Simulation summary

With r²SCAN, we obtain for a Rh interstitial defect in gallium nitride (GaN) (net charge -1 e) a Bader charge of N (mean over 2 atoms 2.1 Å from the defect's centre) of -1.52 e, a Bader charge of Ga (one atom 2.2 Å from the defect's centre) of 1.20 e, a Bader charge of Ga (mean over 2 atoms 2.4 Å from the defect's centre) of 1.57 e, a Bader charge of N (one atom 2.4 Å from the defect's centre) of -1.59 e, a Bader charge of Ga (mean over 2 atoms 2.5 Å from the defect's centre) of 1.59 e and a Bader charge of Ga (one atom 2.9 Å from the defect's centre) of 1.61 e.

With r²SCAN, we obtain for a vacancy–B defect pair (v_N–B_N) in h-BN (at the measured lattice, charge +1, atom: N with 3 B at 1.37 to 1.49 Å, 2.5 Å from the defect) (remark: leaves out electrons in basins with no nucleus) a Bader charge of N (ground state) of -2.22 e and a change in the Bader charge of N (from the perfect crystal) of 0.00 e.

Calculations on a surface N atom (bonded to 2 Si, and to Si of the adsorbate; level with the adsorbate-free surface's top heavy atom) beside reacted SiH4 (split into SiH3 (on N) and H (on Si)) on β-Si3N4 (10-10) surface without adsorbates (at a coverage of 0.76/nm²) with r2SCAN on r2SCAN+rVV10 geometries (remark: other products may be lower) yield a Bader charge of N (ground state) of -2.30 e and a Bader charge of N (with the core hole, counting its charge) of -1.73 e.

Calculations on Hf on Al's site next to Sc on Al's site in wurtzite AlN in P63mc (charge +1) with r²SCAN yield a Bader charge of N (one atom 1.3 Å from the defect's centre) of -2.04 e, a Bader charge of N (one atom 2.0 Å from the defect's centre) of -2.25 e, a Bader charge of N (mean over 2 atoms 2.6 Å from the defect's centre) of -2.19 e, a Bader charge of Al (one atom 2.7 Å from the defect's centre) of 2.40 e, a Bader charge of Al (one atom 2.8 Å from the defect's centre) of 2.40 e and a Bader charge of N (mean over 2 atoms 3.1 Å from the defect's centre) of -2.24 e.

With r2SCAN on r2SCAN+rVV10 geometries, we obtain for a surface N atom (bonded to 2 H and 3 Ti; donating an H bond to Br; 0.2 Å above the adsorbate-free surface's top heavy atom) beside reacted HBr (split into Br (with no bond to the surface) and H (on N)) on (111) face of TiN with NH filling all positions of the missing next nitrogen layer (at a coverage of 1.08/nm²) (remark: an idealized termination; other products may be lower) a Bader charge of N (ground state) of -1.50 e and a Bader charge of N (with the core hole, counting its charge) of -1.40 e.